First-principles data

## individual Al adatom at the Ir(111) B-step with triangular microfacets
transition-state theory on RPBE with r2SCAN+rVV10's prefactor results
remark: the same calculation in r2SCAN+rVV10 missed its lab check on barriers; the prefactor is assumed, and may be tenfold off
kex,down per path (T = 25 °C): 34 s⁻¹
kex,down per path (T = 100 °C): 5900 s⁻¹
kex,down per path (T = 250 °C): 2.1e+06 s⁻¹
kex,down per path (T = 400 °C): 5.5e+07 s⁻¹

## single Ir adatom at a square-microfacet (A-type) step on the Re(0001) surface
transition-state theory on r2SCAN+rVV10 results
remark: this method missed its lab check on barriers; the prefactor is assumed, and may be tenfold off
kex,down per path (T = 25 °C): 3.4 s⁻¹
kex,down per path (T = 100 °C): 840 s⁻¹
kex,down per path (T = 250 °C): 440000 s⁻¹
kex,down per path (T = 400 °C): 1.4e+07 s⁻¹

## individual Cr adatom at the Au(111) B-step with triangular microfacets
transition-state theory on r2SCAN+rVV10 results
remark: this method missed its lab check on barriers; the prefactor is assumed, and may be tenfold off
kex,down per path (T = 25 °C): 2.1e+10 s⁻¹
kex,down per path (T = 100 °C): 5.2e+10 s⁻¹

## single Pd adatom at a square-microfacet (A-type) step on the Ru(0001) surface
transition-state theory on RPBE with PBEsol's prefactor results
remark: the same calculation in r2SCAN+rVV10 missed its lab check on barriers; the prefactor is assumed, and may be tenfold off
kex,down per path (T = 25 °C): 3.5e-05 s⁻¹
kex,down per path (T = 100 °C): 0.082 s⁻¹
kex,down per path (T = 250 °C): 570 s⁻¹
kex,down per path (T = 400 °C): 77000 s⁻¹

## a single Sb adatom at a close-packed step of Pt(100)
transition-state theory on PBEsol with r2SCAN+rVV10's prefactor results
remark: the same calculation in r2SCAN+rVV10 missed its lab check on barriers; the prefactor is assumed, and may be tenfold off
kex,down per path (T = 25 °C): 9.3e-13 s⁻¹
kex,down per path (T = 100 °C): 7.6e-08 s⁻¹
kex,down per path (T = 250 °C): 0.030 s⁻¹
kex,down per path (T = 400 °C): 38 s⁻¹